First-principles data

Compound & Space group & System & Theory & Remark & Result \\
\hline
osmium monosilicide (OsSi) & No. 221 & suspended (100)-oriented film, 0.44 nm in thickness,, conduction along [010] at 300 K, 3 layers of atoms, each face ending in silicon & PBEsol on rescaled r²SCAN geometries & not checked against measurements & width-normalised ballistic conductance for a chemical potential shift of -0.2 eV 5.18 G₀/nm; width-normalised ballistic conductance for a chemical potential shift of -0.1 eV 4.40 G₀/nm; width-normalised ballistic conductance for a chemical potential shift of +0.1 eV 4.88 G₀/nm; width-normalised ballistic conductance for a chemical potential shift of +0.2 eV 4.95 G₀/nm \\
Os$_2$Al$_3$ & No. 139 & suspended (101)-oriented film, 1.88 nm in thickness,, 31 atomic planes thick, aluminum outermost on each side, initially 0.59 Å from the aluminum plane beneath, conduction along [010] at 300 K & RPBE on rescaled r²SCAN geometries & not checked against measurements; functionals differ widely on its moments & ballistic conductance per unit width 12.8 G₀/nm; ballistic electrical conductance divided by cross-section area 0.522 ×10¹⁵ S/m²; ballistic conductance per unit area normalised by its bulk value 0.973; relative conductivity σ/σ$_{bulk}$ (constant-τ approximation, same τ for both) 0.708; G↑/(G↑ + G↓) in the ballistic limit (↑ = majority spin) 50 % \\
titanium (Ti) & No. 194 & suspended (10-11)-oriented film, 1.11 nm in thickness,, 10 atomic layers, both surfaces Ti-terminated and cleaved 0.37 Å above the next layer, T = 300 K, transport along [11-2-3] & r²SCAN & not checked against measurements; magnetic here, unlike the bulk, perhaps spuriously; functionals differ widely on its moments & width-normalised ballistic conductance for a chemical potential shift of -0.2 eV 4.80 G₀/nm; width-normalised ballistic conductance for a chemical potential shift of -0.1 eV 3.68 G₀/nm; width-normalised ballistic conductance for a chemical potential shift of +0.1 eV 3.82 G₀/nm; width-normalised ballistic conductance for a chemical potential shift of +0.2 eV 4.09 G₀/nm \\
TaAs & I41md & free-standing 1.17 nm thick (001) film, 8 atomic layers, unlike faces with the top one Ta-terminated, with 8.4 H atoms/nm² adsorbed in an ordered layer on the top face, 300 K, current along the less conductive in-plane <100> axis & PBEsol + non-self-consistent spin-orbit coupling on rescaled r²SCAN geometries & not checked against measurements & width-normalised ballistic conductance for a chemical potential shift of -0.2 eV 4.38 G₀/nm; width-normalised ballistic conductance for a chemical potential shift of -0.1 eV 4.40 G₀/nm; width-normalised ballistic conductance for a chemical potential shift of +0.1 eV 3.45 G₀/nm; width-normalised ballistic conductance for a chemical potential shift of +0.2 eV 2.60 G₀/nm \\